Simulation summary

MgB2O4 in P21; r²SCAN; volume: 8.3 Å³ per atom
AgCu₂TaSe₄ in Pma2; r²SCAN; volume: 24.9 Å³ per atom